DFT results

With r2SCAN ΔSCF on r2SCAN+rVV10 geometries, we obtain for a surface Ru atom (bonded to H, O and 9 Ru, and to C of the adsorbate; 1.0 Å below the adsorbate-free surface's top heavy atom) beside the adsorbed product of the step RuCp2 → C10H9Ru* + H* (RuCp2 dissociates at a C-H bond of a ring) on Ru(0001), with a quarter layer of O in hcp hollows (2×2) (coverage 0.99 per nm²) (remark: its lab check passed, but had no case like this; the product may have lower forms) a binding energy of the Ru 3d5/2 photoemission line (zero at the Fermi level, calibrated using one measured line) of 280.24 eV, a Ru 3d5/2 BE shift from the substrate signal of 0.25 eV, an initial-state Ru 3d5/2 chemical shift referenced to the substrate signal of 0.24 eV and a final-state term of ΔE_B(Ru 3d5/2) relative to the substrate peak of 0.01 eV.